Calculated properties

formula, symmetry, case, method, remark, highest phonon wavenumber at q = 0 (without LO–TO splitting) [cm^-1]
zirconium tin oxide (ZrSn3O8), Pmmm, -, DFT (r2SCAN), without LO-TO splitting, 777
Heusler MnRh2Sn, Fm-3m, -, DFT-PBEsol, without LO-TO splitting, 215
ordered Sn0.25Ge0.625Si0.125, R3m, -, DFT (r2SCAN), without LO-TO splitting, 348
barium nickel oxide (BaNiO3), P63mc, +2.4% [1-100] uniaxial strain, DFT-PBEsol, without LO-TO splitting, 638
Ti2TaW5, C2/m, +4.5% biaxial strain in the (001) plane, DFT-PBEsol, without LO-TO splitting, 292
barium rhodium antimonide (BaRh2Sb), R-3m, -, DFT-PBEsol, without LO-TO splitting, 217
Ni-Ag compound Ni2Ag3, R-3m, in the Pt2Ag3 lattice, DFT (r2SCAN), without LO-TO splitting, 162
vanadium platinum nitride (V3PtN), Pm-3m, -, HSE12s, without LO-TO splitting, 756